Calculated properties

| Crystal | Method | Remark | Result |
|---|---|---|---|
| V_OH defect (one H inside an O vacancy) in a-In-Ga-Zn-O with In:Ga:Zn = 2:1:2 | DD-PBE0 | a learned potential made the glass; not checked against measurements; in r2SCAN it would probably ionise first at some sites | site-to-site standard deviation of the minimum single-hop barrier from metal-bound H to a hydroxyl, q = +1 0.31 eV |
| an O vacancy holding two H in amorphous In-Zn oxide (In:Zn = 1:2) | DD-PBE0 | a learned potential made the glass; not checked against measurements; a larger cell would probably lower r2SCAN's barrier at some sites | standard deviation across sites of the lowest single-step barrier for H2 formation from two metal-bound H atoms in charge state 0 0.26 eV; RMS deviation from the site average of the lowest one-jump barrier in charge state 0, from two M–H to one M–H and one OH (M = metal) 0.35 eV |
| V_OH defect (one H inside an O vacancy) in a-In-Ga-Zn-O with In:Ga:Zn = 1:2:1 | DD-PBE0 | a learned potential made the glass; not checked against measurements; in r2SCAN it would probably ionise first at some sites | site-to-site standard deviation of the minimum single-hop barrier from metal-bound H to a hydroxyl, q = +1 0.31 eV; standard deviation over sites of the lowest single-hop migration barrier for H moving between metal atoms, charge state +1 0.45 eV |
| O-site vacancy in 1:3 In:Zn amorphous oxide (cation atomic ratio) | HSE06 (relaxed in HSE06) | a learned potential made the glass; not checked against measurements | inter-site standard deviation of the lowest single-step vacancy migration energy, charge +2 0.38 eV |
| O-site vacancy in 2:1 Ga:Zn amorphous oxide (cation atomic ratio) | DFT-HSE06 | a learned potential made the glass; not checked against measurements | inter-site standard deviation of the lowest single-step vacancy migration energy, charge +2 0.53 eV |
| interstitial H in amorphous In-Zn-O with an In/Zn atomic ratio of 5/1 | HSE06 (relaxed in HSE06) | a learned potential made the glass; not checked against measurements; in r2SCAN it would probably ionise first at some sites; a larger cell would probably lower r2SCAN's barrier at some sites | standard deviation over sites of the lowest single-hop migration barrier for H moving between metal atoms, charge state -1 0.38 eV |
| V_O with two trapped H atoms in a-InGaZnO4 quenched at 3 K/ps | DD-PBE0 | a learned potential made the glass; not checked against measurements; in r2SCAN it would probably ionise first at some sites | standard deviation over sites of the lowest single-hop migration barrier for H moving between metal atoms, charge state 0 0.34 eV; RMS deviation from the site average of the lowest one-jump barrier in charge state 0, from two M–H to one M–H and one OH (M = metal) 0.45 eV; standard deviation across sites of the lowest single-step barrier for H2 formation from two metal-bound H atoms in charge state 0 0.16 eV |
| an O vacancy holding one H in amorphous In-Ga-Zn oxide (In:Ga:Zn = 2:1:3) | DFT-HSE06 | a learned potential made the glass; not checked against measurements; in r2SCAN it would probably ionise first at some sites | standard deviation over sites of the lowest single-hop migration barrier for H moving between metal atoms, charge state +1 0.80 eV; site-to-site standard deviation of the minimum single-hop barrier from metal-bound H to a hydroxyl, q = +1 0.33 eV |
| O-site vacancy in 2:1 In:Zn amorphous oxide (cation atomic ratio) | DD-PBE0 | a learned potential made the glass; not checked against measurements | inter-site standard deviation of the lowest single-step vacancy migration energy, charge +2 0.26 eV |
| H interstitial in amorphous In-Ga-Zn-O (In:Ga:Zn = 1:3:2) | HISS | a learned potential made the glass; not checked against measurements | standard deviation across sites of the minimum activation energy for a single proton jump to another O, in the +1 charge state 0.26 eV |
| V_O in a-In-Ga-Zn-O (In:Ga:Zn = 3:2:1) | DD-PBE0 | a learned potential made the glass; not checked against measurements; only 14 of 32 sites gave a value; in r2SCAN it would probably ionise first at most sites; a larger cell would probably lower r2SCAN's barrier at most sites | inter-site standard deviation of the lowest single-step vacancy migration energy, charge 0 0.57 eV |
| O vacancy holding two H in amorphous In-Ga oxide (In:Ga = 1:2) | DD-PBE0 | a learned potential made the glass; not checked against measurements | standard deviation over sites of the lowest single-hop migration barrier for H moving between metal atoms, charge state 0 0.43 eV |
| O vacancy holding two H in amorphous In-Zn oxide (In:Zn = 1:1) | HISS | a learned potential made the glass; not checked against measurements | standard deviation over sites of the lowest single-hop migration barrier for H moving between metal atoms, charge state 0 0.22 eV |
| O vacancy that has trapped two H in amorphous In–Ga–Zn oxide of composition In:Ga:Zn = 1:1:4 | DFT-HSE06 | a learned potential made the glass; not checked against measurements | RMS deviation from the site average of the lowest one-jump barrier in charge state 0, from two M–H to one M–H and one OH (M = metal) 0.17 eV; standard deviation over sites of the lowest single-hop migration barrier for H moving between metal atoms, charge state 0 0.47 eV |
| a-In2O3 with interstitial H | HISS | a learned potential made the glass; not checked against measurements | standard deviation across sites of the minimum activation energy for a single proton jump to another O, in the +1 charge state 0.20 eV |
| O-site vacancy in 5:1 Ga:Zn amorphous oxide (cation atomic ratio) | HISS | a learned potential made the glass; not checked against measurements | inter-site standard deviation of the lowest single-step vacancy migration energy, charge +2 0.52 eV |